Calculated properties

binary-encounter-Bethe (BEB) theory on Hartree-Fock orbitals with an ωB97M-V threshold run on gaseous GaH3(OH2), name: aquatrihydridogallium (remark: not checked against measurements) finished: σ_ion (total, electron impact, 12 eV) = 0.508 Å², σ_ion (total, electron impact, 15 eV) = 1.41 Å², σ_ion (total, electron impact, 20 eV) = 2.84 Å², σ_ion (total, electron impact, 30 eV) = 4.82 Å², σ_ion (total, electron impact, 50 eV) = 6.40 Å², σ_ion (total, electron impact, 70 eV) = 6.74 Å²
HSE06 on r2SCAN geometries run on amorphous In-Ga-Zn-O (In:Ga:Zn = 10:1:1), In atom (bonded to 6 O at 2.09 to 2.37 Å), defect-free, quenched sample 1 (remark: such values missed their lab check, which had only other elements; a learned potential made the glass) finished: C_Q(¹¹⁵In) = -228 MHz
r2SCAN+rVV10 run on AlMe2(OiPr) adsorbed on bare Si0.5Ge0.5(100), with buckled dimers (p(2×2)), coverage 0.82 per nm², intact (remark: one random arrangement of the alloy; at best metastable, as a reacted form is lower in r2SCAN+rVV10) finished: adsorption-induced deformation energy of the surface = 0.46 eV, adsorbate deformation energy = 1.32 eV, ΔE_int of the deformed adsorbate and slab = -4.40 eV, nonlocal correlation contribution to the adsorption energy (dispersion) = -0.48 eV
transition-state theory on r2SCAN+rVV10 run on TiN (100), bare, reaction aniline → C6H6N* + H* (by C-H scission, on the surface's metal atoms), 1.16 nm² cell, gas at 10 Pa (remark: this method missed its lab check on sticking probabilities; assumes that the H is carried off) finished: log10(r_net / s⁻¹) per site at 150 °C, competing reactions neglected = -3.1, log10(r_net / s⁻¹) per site at 250 °C, competing reactions neglected = -1.4, log10(r_net / s⁻¹) per site at 350 °C, competing reactions neglected = -1.3, log10(r_net / s⁻¹) per site at 450 °C, competing reactions neglected = -1.2
r2SCAN run on TiSi2 in Fddd, La migration by the vacancy mechanism, on Si's site, paired with a vacancy of Si, axes a < b < c (remark: this method missed its lab check; may not be converged with the cell's size) finished: diffusion activation energy at constant vacancy concentration = 0.21 eV
r2SCAN+rVV10 on rescaled rev-vdW-DF2 geometries run on one tungsten atom incorporated on the rhodium sublattice of RhAl at 0.2 Å below the Al/Rh-terminated (110) face (remark: the same calculation in rev-vdW-DF2 missed its lab check on pure metals) finished: formation energy of substitutional W on the Rh site (referenced to the elemental solids) = 3.75 eV, energy of segregation from the corresponding site 4.3 Å deep to this site (negative if favorable) = 0.03 eV
HSE06 run on monoclinic ZrO2 in P21/c, interstitial H, net spin 0 μB at charge +1 and 1 μB at charge 0 (remark: one charge is never the lowest (negative U); from an extrapolated curve; such values missed their lab check) finished: ΔE_rel at q = 0, initial geometry q = +1 = 0.65 eV, Huang–Rhys factor in charge state 0, starting from the geometry of charge state +1 = 13
r2SCAN+rVV10 run on polar o-ZrO₂ with 3.12% of the cations replaced by Mg and 1.56% of the O sites left vacant as compensation, clamped to the polar phase's (111) plane at +1% biaxial strain, in its own lowest orientation, one quasi-random Zr31MgO63 cell finished: average Bader charge of Mg = 1.77 e, average Bader charge of Zr = 2.69 e, average Bader charge of O = -1.35 e
PBE0-D3(BJ)/SMD//B3LYP-D4 with no outer waters and a literature proton hydration energy run on solution-phase equilibrium [Cu(NH₃)₂(H₂O)₄]²⁺ ⇌ [Cu(NH₃)₂(OH)(H₂O)₂]⁺ + H⁺ + H₂O (solvent: water) (remark: the same calculation in ωB97M-V/SMD missed its lab check; the method's mean absolute error on like measurements is 4.1 log units) finished: acid dissociation exponent at 25 °C = 8.1
RPBE on rescaled rev-vdW-DF2 geometries run on Cl-doped Cu(110) (one substitutional dopant, site 3.7 Å below the surface) (remark: the same calculation in rev-vdW-DF2 missed its lab check on pure metals) finished: substitution energy ΔE_sub (Cl source: HCl gas minus 0.5 H₂, Cu sink: solid Cu) = 2.62 eV
scalar-relativistic r2SCAN run on two-atom system of uncharged K and V in free space, lowest electronic state found, spin-unrestricted finished: N_α − N_β at R = 1.1 Å = 4, N_α − N_β at R = 1.2 Å = 4, N_α − N_β at R = 1.3 Å = 4, N_α − N_β at R = 1.4 Å = 4, N_α − N_β at R = 1.5 Å = 4, N_α − N_β at R = 1.6 Å = 4
rev-vdW-DF2 run on anti-aligned bilayer ZrSe₂ under interlayer sliding (initial stacking AbC AcB, final stacking AbC BaC), at +4% biaxial strain, sites lettered from the bottom, anions in capitals (remark: not checked against measurements; sensitive to the choice of valence shells) finished: interlayer binding energy per unit area = 17.26 meV Å⁻², energy barrier to lateral sliding of the layers = 14.26 meV per unit cell, sliding energy barrier per unit area = 1.072 meV Å⁻², peak interlayer shear stress τ_max = 239 MPa
RPBE run on bcc molybdenum, diffusion of the Re(Mo)-Va(Mo) complex, path: the lowest for long-range travel finished: diffusion energy barrier = 1.49 eV
ωB97M-V//ωB97X-D3(BJ) run on gas-phase dissociative electron attachment e⁻ + InMe(Me-amd) → InMe⁻ + Me-amd, Me-amd: N,N'-dimethylacetamidinato (remark: not checked against measurements) finished: thermodynamic energy threshold E_thr at 0 K = 1.83 eV
r2SCAN run on Ge (Fd-3m) with B on 0.463% of the Ge sites (2.0×10²⁰ cm⁻³), periodic array of neutral dopants, at the undoped r2SCAN lattice, no spin-orbit coupling, conduction band edge taken at L (remark: not checked against measurements; the band edge that is followed isn't the host's outermost in this method) finished: calculated energy gap of the pure host crystal = 0.448 eV
r2SCAN+rVV10 run on amorphous Si₂N₂O surface model with NH₂, OH and NH groups at respective areal densities of 1.7, 3.4 and 3.4 nm⁻², reaction O-H* + Ru(EtCp)2 → O-Ru(EtCp)* + EtCpH (Ru(EtCp)2 = bis(ethylcyclopentadienyl)ruthenium), 1.18 nm² cell (remark: one patch of a glass that a learned potential made; the slab has a lower form) finished: H–C separation at the saddle point for the bond that forms = 1.18 Å, Ru–O separation at the saddle point for the bond that forms = 2.80 Å, d_TS(O–H) of the bond cleaved in the reaction = 1.59 Å, lower bound on the saddle-point imaginary frequency = 316 cm^-1
r2SCAN+rVV10 run on bare (110) face of tungsten, pyrrole adsorbed, 1.13 nm² cell finished: energy of molecular adsorption, with negative values meaning bound = -2.74 eV
transition-state theory on r2SCAN+rVV10 run on methylated amorphous SiO2 (a model of SiOCH), with 2.8 Si-CH3 and 1.4 OH per nm², reaction O-H* + MoF6 → O-MoF5* + HF, 1.45 nm² cell, gas at 10 Pa (remark: not checked against measurements; one patch of a glass that a learned potential made; the slab may have a lower form) finished: E_a,des of the gaseous product at 250 °C (Arrhenius) = 0.28 eV, log10 of the pre-exponential of the product desorption step in s⁻¹ at 250 °C = 15.3, log10 of the desorption rate constant of the gaseous product in s⁻¹ at 250 °C = 12.6
r2SCAN run on wurtzite AlN with Mg on 16.7% of the cation sites and Ta on 8.33% of the cation sites, (0001) film at 0% biaxial strain, one quasi-random Al36Mg8Ta4N48 cell (remark: not checked against measurements) finished: piezoelectrically stiffened longitudinal sound velocity along the c axis = 8.91 km/s
transition-state theory on optB88-vdW//r2SCAN+rVV10 run on bare (0001) face of cobalt, bis(ethylcyclopentadienyl)ruthenium adsorbed on a full inhibitor layer of aniline (bound by aniline → C6H6N* + ½ H2; 2.0 per nm²), 1.47 nm² cell, gas at 10 Pa (remark: not checked against measurements; the inhibitors move aside, over an unknown barrier; with estimated vibrations) finished: log10 θ_eq of the intact molecule at 250 °C, neglecting reactions = -2.8
HSE06-D3(BJ)//r2SCAN+rVV10 run on amorphous Ta2O5 with 4.7 OH per nm², reaction O-H* + MoO2Br2 → O-MoOBr2(OH)*, 1.27 nm² cell (remark: r2SCAN+rVV10 missed its lab check on barriers; a higher saddle may lie on the way; one patch of a glass that a learned potential made; other bonds change too; the slab has a lower form) finished: transition-state energy relative to the separated reactants = -1.48 eV
rev-vdW-DF2//PBE0-D3(BJ) run on gas-phase reaction cyclo[C(CH2CH3)CH2CH2CHCHCH] → cyclo[C(CH2CH3)CH2CHCHCHCH] + H (remark: not checked against measurements) finished: ΔH_298K of reaction = 302.3 kJ/mol
CCSD(T)//PBE0-D3(BJ) run on gas-phase reaction [RhCl(PF3)2]2 → 2 RhCl(PF3)2 (remark: not checked against measurements) finished: enthalpy of dissociation at 298 K = 238.5 kJ/mol
ωB97M-V/SMD//B3LYP-D4 run on intermediate in the aqueous cleavage of the Ge-Si bond of GeH-Si at a corner of a ten-atom cage cut from silicon and capped with H, as on a (111) face, with Si elsewhere (a cluster model of SiGe) by water, 3 further explicit waters, in pure water, direct path with no adduct; at this point: with the bond broken and a new group on the center finished: central Ge atomic charge (IAO) = 0.45 e, IAO partial charge of the leaving silicon atom = -0.22 e, Wiberg bond index (WBI) for the new Ge-O bond = 0.61
B2GP-PLYP-D3(BJ)//ωB97X-D3(BJ) run on reaction Nb(OH)₄(g) + e⁻ → Nb(OH)₃(g) + OH⁻(g) (remark: not checked against measurements; a ground state's spin is unsure) finished: thermodynamic energy threshold E_thr at 0 K = 2.73 eV
r2SCAN run on germanium-I, As–Ga defect pair (As(Ge)–Ga(Ge)), at the measured lattice, charge 0 finished: mean Bader charge on 3 Ge atoms at 3.0 Å from the defect centre = -0.09 e, mean Bader charge on 3 Ge atoms at 3.1 Å from the defect centre = 0.11 e, mean Bader charge on 5 Ge atoms at 4.2 Å from the defect centre = 0.00 e, mean Bader charge on 3 Ge atoms at 5.0 Å from the defect centre = 0.00 e
RPBE + harmonic transition-state theory on rescaled r2SCAN geometries and vibrations run on Mo₃Al in Pm3̄n, H diffusing interstitially, no tunneling, under 1 bar of H2, as if the solution stayed dilute and no compound formed (remark: not checked against measurements) finished: log10 permeability in atoms/(m·s) at 100 °C = 6.1, log10 permeability in atoms/(m·s) at 400 °C = 11.9, log10 permeability in atoms/(m·s) at 800 °C = 14.5
LDA on r2SCAN geometries run on TiAl (titanium aluminide) in P4/mmm, 1/6[112̄](111) slip, under 3% compressive strain along the plane's normal, counting the work against that constant stress (remark: not checked against measurements) finished: unstable stacking fault energy γ_usf with relaxation only normal to the slip plane = 412 mJ/m², γ-surface energy at the full slip vector, atoms relaxed only perpendicular to the slip plane = 166 mJ/m²
r2SCAN-D4//ωB97X-D3(BJ) run on Re–I bond in gas-phase ReI (remark: not checked against measurements; includes a large, rough spin-orbit shift; a ground state's spin is unsure) finished: 0 K bond dissociation energy = 2.53 eV
ωB97M-V//ωB97X-D3(BJ) run on gas-phase dissociation SnMe(OMe) → SnMe + OCH3 (remark: not checked against measurements) finished: 0 K bond dissociation energy = 3.31 eV
r2SCAN+rVV10//rev-vdW-DF2 run on surface reaction CH₃N(C)CH₂CHCH₂(ads) + O(ads) → CH₃N(C)CH₂CCH₂(ads) + OH(ads) on Ni(111) (remark: the same calculation in rev-vdW-DF2 missed its lab check) finished: E_TS − E_IS, with the reactants adsorbed separately as the initial state = 1.26 eV
scalar-relativistic r2SCAN run on two-atom system of uncharged Si and Ta in free space, lowest electronic state found, positive if the Ta end is positive finished: electric dipole moment μ(r = 2 Å) = 2.14 D, electric dipole moment μ(r = 2.2 Å) = 2.83 D